DFT results

Task: estimate the optB88-vdW//rev-vdW-DF2 result for the reaction Ru(EtCp)* + O* → Ru(cyclo[C(CH2CH3)CCHCHCH])* + OH* on Ru(10-15) (remark: the same calculation in rev-vdW-DF2 missed its lab check; the barrier may be far too high, as the path may not begin at the reactant's lowest pose).
Answer: barrier height from the separately adsorbed reactants 1.59 eV